RPBE on rescaled r2SCAN geometries predicts that a suspended (010)-oriented film, 1.73 nm in thickness, of Si<sub>2</sub>Zr (Cmcm) (11 atomic layers thick, terminated on each side by Si 2.14 Å above the next Zr plane before relaxation, current in the [100] direction at 300 K) (remark: not checked against measurements) has a ballistic conductance per width of 12.1 G₀/nm, a ballistic conductance per cross-sectional area of 0.539 ×10¹⁵ S/m², a ratio to the bulk's ballistic conductance per area of 1.58 and a ratio to the bulk's conductivity (at the same constant relaxation time) of 1.31.
PBE0-D3(BJ)//ωB97X-D3(BJ) gives the abstraction reaction Cu(dmap)2 + OH -> Cu(CH<sub>3</sub>N(CH<sub>3</sub>)CH<sub>2</sub>C(CH<sub>3</sub>)O)(dmap) + H<sub>2</sub>O (gas phase) (dmap: 1-dimethylamino-2-propoxide) (remark: the same calculation in ωB97M-V missed its lab check on transition metals' reaction enthalpies) a reaction enthalpy at 298 K of -193.6 kJ/mol.
rev-vdW-DF2 predicts that the band of the rock of CH3 bonded to Al (mixed with the rock of CH3 bonded to Al and Mo; the higher in wavenumber of 2 such; one mode per cell) at the reacting site after the step AlHMe2 → AlMe2* + H* on bare (110)-oriented Mo (1.1 nm² per periodic cell) (remark: such values missed their lab check in r2SCAN+rVV10; the product may have lower forms) has a harmonic wavenumber of 671 cm-1.
LAK on r2SCAN geometries predicts that a Ga atom (bonded to 4 O; 2.87 Å from the defect) at interstitial H (charge -1; as H on metal; nearest metals In at 1.9 Å, In at 2.2 Å, Ga at 2.9 Å, Zn at 2.9 Å and In at 3.1 Å) in amorphous In-Ga-Zn-O (In:Ga:Zn = 10:1:1) (remark: such values missed their lab check; a learned potential made the glass; usually not the lowest form at this charge) has a quadrupole coupling C_Q of ⁷¹Ga of -17.3 MHz.
PBEsol on HSE06 geometries gives a manganese–germanium defect pair (Mn<sub>Ga</sub>–Ge<sub>Ga</sub>) in GaN (charge 0, spin 5/2, about C1 symmetry, nucleus: Ga with 4 N at 1.89 to 2.01 Å, 3.18 Å from the atom with the most spin) a quadrupole coupling eQVzz/h of ⁶⁹Ga of 18.3 MHz and a net spin on the atom (in its Voronoi cell) of 0.016 electrons.
optB88-vdW//rev-vdW-DF2 predicts that (CH<sub>3</sub>)<sub>3</sub>CNH<sub>2</sub>(ad) → CH<sub>3</sub>C(CH<sub>2</sub>)(CH<sub>3</sub>)NH<sub>2</sub>(ad) + H(ad) on Cp/Rh(111) (Cp precoverage 1.9 × 10¹⁴ cm⁻²) (slab cell with a surface area of 1.57 nm²) (remark: the same calculation in rev-vdW-DF2 missed its lab check on clean surfaces' barriers; the clean surface's cell may differ in width) has an energy of the transition state less that on the clean surface, both relative to the gas of 0.30 eV.
ωB97X-D3(BJ) predicts that the prereaction complex for the ligand exchange BBr(CH<sub>3</sub>)<sub>2</sub>(g) + Al(CH<sub>3</sub>)<sub>3</sub>(g) → B(CH<sub>3</sub>)<sub>3</sub>(g) + Al(CH<sub>3</sub>)<sub>2</sub>Br(g) (total electron spin 0) has a Al-Br distance (bond that the reaction forms) of 2.74 Å and a Al-Br Mayer bond order (bond that the reaction forms) of 0.27.
PBE0-D3(BJ)//ωB97X-D3(BJ) predicts that the gas-phase abstraction Co(Me-amd)2 + OH → Co(CH3NC(CH2)NCH3)(Me-amd) + H2O (Me-amd: N,N'-dimethylacetamidinate) (remark: the same calculation in ωB97M-V missed its lab check on transition metals' reaction enthalpies; a ground state's spin is unsure) has a reaction enthalpy at 298 K of -83.4 kJ/mol.
HSE06 on r2SCAN+rVV10 geometries predicts that Pca2₁ Hf<sub>0.5</sub>Zr<sub>0.5</sub>O<sub>2</sub> with 3.12% Be on cation sites, compensated by vacancies on 1.56% of O sites (polar-phase (111) in-plane lattice, ε<sub>∥</sub> = +2%, this phase in its lowest-energy epitaxial orientation, single quasirandom Zr<sub>16</sub>Hf<sub>15</sub>BeO<sub>63</sub> supercell) (remark: not checked against measurements) has a calculated band gap (counting any defect levels) of 5.45 eV.
DFT (PBEsol) predicts that Zn diffusion along the Σ11 (113)[1-10] symmetric tilt grain boundary in fcc Cu (remark: the same calculation in r2SCAN missed its lab check) has an activation energy including any defect formation (along [1-10]) of 1.37 eV, an activation energy including any defect formation (along [33-2]) of 1.87 eV, an activation energy in the easiest direction minus the bulk's of -0.64 eV and an activation energy in the easiest direction minus the bulk's, plus the segregation energy of -0.72 eV.
r2SCAN on HSE06 geometries predicts that Zn on C's site in C (Fd-3m) (charge 0, spin 1, about C2v symmetry, nucleus: C with 3 C at 1.48 to 1.51 Å and 1 Zn at 1.78 Å, 2.94 Å from the atom with the most spin, mean of 2 alike) has a net spin on the atom (in its Voronoi cell) of 0.129 electrons.
RPBE on r2SCAN geometries gives diffusion of interstitial iridium in NTa (P-62m) (remark: not checked against measurements) a migration barrier (along [001]) of 2.95 eV and a upper bound on the migration barrier (in all three dimensions) of 3.58 eV.
HSE06 hybrid DFT predicts that a titanium–scandium defect pair (Ti<sub>Hf</sub>–Sc<sub>Hf</sub>) in HfO<sub>4</sub>Zr (Pc) (polar orthorhombic phase, Hf and Zr in alternate (001) planes, charge 0, spin 1/2, about C1 symmetry, nucleus: Zr with 7 O at 2.02 to 2.29 Å, 2.28 Å from the atom with the most spin) (remark: hardly checked against measurements for such a metal; a lower, rearranged state exists; the isotropic part is numerically unsure by about 3 MHz; the isotropic part lacks core polarization) has an isotropic ⁹¹Zr hyperfine coupling a of 7.49 MHz.
PBEsol on HSE06 geometries gives an yttrium atom occupying a lanthanum lattice site in A-La<sub>2</sub>O<sub>3</sub> (charge -1, spin 1/2, about Cs symmetry, nucleus: Y with 7 O at 2.22 to 2.95 Å, part of the defect, 5.22 Å from the atom with the most spin) (remark: the defect's images may have set the spin's place) a net spin on the atom (in its Voronoi cell) of 0.058 electrons.
r2SCAN+rVV10 gives the ligand transfer F* + PCl3 → Cl* + PFCl2, which hands Cl to a top Hf atom (originally bonded to 5 F and 3 O) on fluorinated monoclinic HfO2(-111), with 18.3 F per nm² (1.31 nm² cell) (remark: other bonds change too; the product has a lower form; the starting site has a lower form; the surface is metastable, as it has a lower form) a zero-point correction to the reaction energy (from the separated reactants to the separated products) of 0.01 eV.
DFT (PBEsol) gives the band of the Ga-C stretch of CH3 bonded to Ga (one mode per cell) at the reacting site after the step O-GaMe2* + H2O → O-GaMe(OH)* + CH4 (earlier: GaMe3 binds at O-H and loses Me as CH4) on amorphous InGaZnO4 with 6.9 OH per nm² (1.2 nm² cell) (remark: not checked against measurements; one small patch, and a learned potential made the glass; the product may have lower forms; rough, from few k-points) an infrared intensity (per cell, summed over both in-plane directions) of 19 km/mol.
r2SCAN meta-GGA gives potassium diffusion via vacancies in Al<sub>3</sub>Ni<sub>2</sub> (P-3m1) (Al-site substitutional–vacancy pair, vacancy also on the Al site) (remark: not checked against measurements; the host rearranges differently round the pair and the lone vacancy) a solute-vacancy binding energy (positive if they attract) of 3.66 eV.
r2SCAN meta-GGA gives O-site vacancy in 5:1 In:Ge amorphous oxide (cation atomic ratio) (Fermi level at the conduction band edge, relative to ½O<sub>2</sub>) (remark: a learned potential made the glass; not checked against measurements; some of its traps are shallow in r2SCAN, and may ionise in a larger cell; at some sites another trap is over 1 eV lower) a standard deviation over sites of the formation energy (charge 0) of 0.38 eV.
HSE06 on r2SCAN geometries gives a Ga atom (neighbours O at 1.82, 1.83, 1.83 and 1.94 Å; nearest metal Ga at 3.00 Å; 3.17 Å from the defect) at interstitial H (charge +1; as a hydroxyl; nearest metals In at 2.5 Å, In at 2.6 Å, In at 2.7 Å, In at 2.7 Å and Ga at 3.2 Å) in amorphous InGaO_x (In/Ga = 2/1) (remark: such values missed their lab check; a learned potential made the glass) a quadrupole coupling C_Q of ⁷¹Ga of 22.1 MHz and a field-gradient asymmetry η of 0.87.
HSE06 hybrid DFT predicts that a nitrogen–aluminum defect pair (N<sub>O</sub>–Al<sub>Ge</sub>) in alpha-quartz GeO<sub>2</sub> (charge-state-specific ground-state geometry) (remark: the supercell may bias an open shell's anisotropy; depends on the cell's size; not checked against measurements) has a change in formation energy at a hydrostatic volume change of -1.5% (charge +1, Fermi level at the valence band top) of -17 meV, a change in formation energy at a hydrostatic volume change of +1.5% (charge +1, Fermi level at the valence band top) of 19 meV, a change in formation energy at -2% biaxial strain in the (001) plane (charge +1, Fermi level at the valence band top) of 95 meV, a change in formation energy at +2% biaxial strain in the (001) plane (charge +1, Fermi level at the valence band top) of -69 meV, a change in formation energy at -1% strain under uniaxial stress along [100] in the most favourable orientation (charge +1, Fermi level at the valence band top) of -35 meV and a change in formation energy at +1% strain under uniaxial stress along [100] in the most favourable orientation (charge +1, Fermi level at the valence band top) of -53 meV.
HISS + transition-state theory with a kT/h prefactor predicts that an O vacancy near the interface of amorphous Al2O3 on ZnO(11-20) (1.7 Å into the amorphous Al2O3 from interface 1, total charge +2, reaction: H in the O vacancy + H on a nearby anion → the vacancy + H2) (remark: one path at one site in one model; not checked against measurements) has a log10 of the zero-point-corrected forward rate per second (at 125 °C) of 7.2, a log10 of the zero-point-corrected forward rate per second (at 400 °C) of 9.8, a log10 of the zero-point-corrected reverse rate per second (at 125 °C) of 6.4 and a log10 of the zero-point-corrected reverse rate per second (at 400 °C) of 9.3.
r2SCAN molecular dynamics predicts that one impact of a neutral 50 eV Ar atom on rearranged form of amorphous Si3N4 with NH2 and NH (incident along the normal, on a line that passes 1.32 Å from N 3.1 Å below the top and 1.86 Å from N 2.8 Å below the top, slab at 0 K, depths below the host's highest atom, negative above it) (remark: the slab is thin for this impact; one trajectory, not a mean; a learned potential made the glass) has a depth of the projectile (at 0.8 fs) of -0.95 Å, a depth of the projectile (at 5 fs) of -0.30 Å, a depth of the projectile (at 9.2 fs) of 0.35 Å, a depth of the projectile (at 13.4 fs) of 0.99 Å, a depth of the projectile (at 17.6 fs) of 1.63 Å and a depth of the projectile (at 22.9 fs) of 2.35 Å.
RPBE on r2SCAN geometries predicts that Cd in solid solution in Al<sub>3</sub>Ti (I4/mmm) (element-rich limits at μ<sub>i</sub> = μ<sub>i</sub>(pure element) or where a vacancy formation energy reaches zero, other compounds neglected) (remark: the same calculation in r2SCAN missed its lab check; this route is in doubt) has an equilibrium activation energy of diffusion by Al vacancies, from its most stable site (Ti-rich) of 2.45 eV and an equilibrium activation energy of diffusion by Al vacancies, from its most stable site (Al-rich) of 2.97 eV.
r2SCAN-D4//ωB97X-D3(BJ) predicts that the gas-phase dissociative ionization e⁻ + GaMe3(py) → GaMe3⁺ + pyridine + 2 e⁻ (py: pyridine) (remark: not checked against measurements) has a thermochemical threshold energy at 0 K of 9.17 eV.
r2SCAN+rVV10 gives the reaction O-H* + SnMe4 → O-SnMe3* + CH4 (first ligand exchange) on hydroxylated rutile SnO<sub>2</sub>(110) with 4.7 terminal OH and 4.7 bridging OH per nm² (in-plane supercell area 1.29 nm²) (remark: sensitive to the slab's thickness) a length of the new Sn-O bond in the product of 2.08 Å.
HSE06 hybrid DFT predicts that a palladium atom occupying a zinc lattice site in OZn (charge 0, spin 1, about Cs symmetry, nucleus: Pd with 4 O at 2.12 to 2.14 Å, part of the defect and with the most spin) (remark: transition-metal guests' couplings missed their lab check; the orbital term is left out, and may be large) has an isotropic ¹⁰⁵Pd hyperfine coupling a of 85.4 MHz and an axial ¹⁰⁵Pd hyperfine coupling b (A∥ = a + 2b) of -7.16 MHz.
DFT-LDA predicts that an antiparallel bilayer of GaSe-type AlTe in AbbA BaaB stacking (sites lettered from the bottom, anions in capitals) (remark: not checked against measurements) has a valence band maximum relative to the vacuum above of -5.182 eV and a conduction band minimum relative to the vacuum above of -3.978 eV.
r2SCAN meta-GGA predicts that a Ga atom (bonded to 4 O; to 5 O without the defect; 3.66 Å from the defect) at an O vacancy (charge 0; the missing O was bonded to 3 Ga and 1 Zn; nearest metals Ga at 1.4 Å, Ga at 1.8 Å, Zn at 2.6 Å, Ga at 2.8 Å and Ga at 3.5 Å) in amorphous Ga-Zn oxide (Ga:Zn = 5:1) (remark: such values missed their lab check; a learned potential made the glass; includes a lasting rearrangement of the glass) has a quadrupole coupling C_Q of ⁷¹Ga of -22.5 MHz and a field-gradient asymmetry η of 0.37.
r2SCAN+rVV10 predicts that a surface O atom (bonded to H and 2 Al; donating an H bond to O; 2.5 Å below the adsorbate-free surface's top heavy atom) beside intact adsorbed octafluorocyclobutane on amorphous Al2O3 with 7.2 OH per nm² (coverage 0.90 per nm²) (remark: one small patch, and a learned potential made the glass; the surface is metastable, as it has a lower form; a bond of the surface opens) has a bond length O-H of 1.03 Å, a shortest bond length O-Al of 1.78 Å, a longest bond length O-Al of 1.80 Å and a hydrogen-bond length from H to its acceptor (donated to O) of 1.57 Å.
r2SCAN+rVV10//rev-vdW-DF2 gives the dissociation of adsorbed SiH<sub>3</sub>Cl into adsorbed SiH<sub>3</sub> and Cl on the Br-covered, Si-terminated NbSi<sub>2</sub>(10-12) surface (6.5 Br nm⁻²) (slab cell with a surface area of 1.53 nm²) (remark: not checked against measurements; the surface itself rearranges) a reaction energy (each species adsorbed separately) of 0.19 eV.
RPBE gives the rearranged configuration of C initially on the Rh site in RhSi (Pnma) (remark: not checked against measurements; a host atom left its site as it relaxed) a formation energy relative to that of C's most stable site (extreme Rh-rich limit, where a native defect costs no energy) of 3.26 eV, a formation energy relative to that of C's most stable site (extreme Si-rich limit, where a native defect costs no energy) of 0.00 eV and a formation energy relative to that of C's most stable site (chemical potentials midway between their two extremes) of 0.46 eV.
LAK on r2SCAN geometries predicts that an In atom (bonded to 5 O at 2.10 to 2.29 Å) in amorphous In-Ga-Zn-O (In:Ga:Zn = 1:3:6) (pristine structure from quench run 7) (remark: such values missed their lab check, which had only other elements; a learned potential made the glass) has a quadrupole coupling C_Q of ¹¹⁵In of 154 MHz.